First-principles data

LAK on r2SCAN geometries gives an O atom (bonded to 1 Ga and 2 Zn at 1.80 to 1.98 Å) in glassy InGaZnO4 (undefected host, quenched structure no. 8) (remark: such values missed their lab check; a learned potential made the glass) a ¹⁷O QCC (C_Q) of 4.11 MHz.